Calculated properties

At the ωB97M-V//PBE0-D3(BJ) level, the gas-phase reaction Pt(iPrCp)2 → Pt(iPrCp) + iPrCp (remark: not checked against measurements) shows a bond dissociation enthalpy at 298 K of 343.1 kJ/mol, a reaction Gibbs free energy at 298 K and 1 bar of 273 kJ/mol, a reaction Gibbs free energy at 500 K and 1 bar of 224 kJ/mol and a reaction Gibbs free energy at 700 K and 1 bar of 176 kJ/mol.

At the ωB97M(2)//PBE0-D3(BJ) level, the gas-phase reaction ScCp2(SiH3) → ScCp2 + SiH3 (remark: not checked against measurements) shows a bond dissociation enthalpy at 298 K of 252.3 kJ/mol.